CaLaNi<sub>2</sub>Si<sub>4</sub> [Amm2, no. 38], (100)-plane biaxial strain: +2% by TM → density of states within about 0.2 eV of the Fermi energy 0.434 states/eV per atom
ScCu2In3 [P6/mmm] by r²SCAN+SOC → density of states within about 0.2 eV of the Fermi energy 0.343 states/eV per atom
Ni<sub>3</sub>S [Cmcm, no. 63], (001)-plane biaxial strain: +1.5% by DFT (LDA) → density of states within about 0.2 eV of the Fermi energy 0.978 states/eV per atom
SrNiAuZn [R3m, no. 160] by SCAN → density of states within about 0.2 eV of the Fermi energy 0.433 states/eV per atom, average Fermi velocity 5.560 10⁵ m/s
Mg<sub>3</sub>RhGa<sub>2</sub> [Immm, no. 71], uniaxial strain ε = +1% along [100] by DFT (PBEsol) → density of states within about 0.2 eV of the Fermi energy 0.460 states/eV per atom, ΔE vs. the undeformed cell 0.139 meV atom⁻¹, uniaxial tensile stress (negative in compression) 0.301 GPa
InBNAs [R3m, no. 160], [1-100], [0001] shear strain component = +4.5% by OFR2 → density of states within about 0.2 eV of the Fermi energy 0.035 states/eV per atom, ΔE vs. the undeformed cell 4.143 meV atom⁻¹, tangential stress 1.923 GPa
Ca3Ag2Al [P4/mmm] by DFT (PBEsol) → density of states within about 0.2 eV of the Fermi energy 0.659 states/eV per atom, free-carrier plasma energy averaged over all directions 5.203 eV, bare in-plane plasma frequency ω<sub>p</sub>,ab 5.446 eV, Drude plasma frequency for light polarized along c 4.679 eV, ⟨ρλ⟩ (orientational average) 12.59 10⁻¹⁶ Ω m², bulk resistivity × MFP, basal plane 11.57 10⁻¹⁶ Ω m²
SrAg<sub>2</sub>GeSi [I4mm, no. 107] by HISS → density of states within about 0.2 eV of the Fermi energy 0.257 states/eV per atom